r2SCAN meta-GGA predicts that scheelite-type MoPbO₄ has a theoretical minimum direct band gap with spin-orbit coupling of 3.00 eV.
r²SCAN with spin–orbit coupling predicts that positive charge carriers (holes) in AlHg₂CuSe₄ (No. 82) (remark: The undoped crystal's own electrons and holes change the coefficient by 10 μV/K or more up to 10¹⁸ per cm³ at 300 K, up to 10¹⁹ at 600 K and up to 10²⁰ at 900 K, and the second set's often at heavier doping and lower temperature too. Those values, of which some even have their sign reversed, hang on the gap, and on giving electrons and holes the same relaxation time. r2SCAN usually makes a gap too narrow. HSE06 gives these bands a gap of 0.82 eV) has an absolute Seebeck coefficient S(T = 900 K) at doping level N = 1e+18 cm⁻³ of -86 uV/K, an absolute Seebeck coefficient S(T = 900 K) at doping level N = 1e+19 cm⁻³ of -29 uV/K, an absolute Seebeck coefficient S(T = 900 K) at doping level N = 1e+20 cm⁻³ of 283 uV/K and an absolute Seebeck coefficient S(T = 900 K) at doping level N = 1e+21 cm⁻³ of 172 uV/K.
HSE06 with spin–orbit coupling predicts that conduction-band electrons in PdLa₂CaO₆ (No. 14) has an absolute Seebeck coefficient S(T = 600 K) at doping level N = 1e+18 cm⁻³ of -783 uV/K, an absolute Seebeck coefficient S(T = 600 K) at doping level N = 1e+19 cm⁻³ of -585 uV/K, an absolute Seebeck coefficient S(T = 600 K) at doping level N = 1e+20 cm⁻³ of -387 uV/K and an absolute Seebeck coefficient S(T = 600 K) at doping level N = 1e+21 cm⁻³ of -197 uV/K.
HSE06 with spin–orbit coupling predicts that conduction-band electrons in Cu₃PSe₄ (No. 31) has a (S²σ/τ)_max at T = 300 K subject to abs(S) ≥ 100 μV/K of 7.4 ×10¹⁰ W/(m K² s).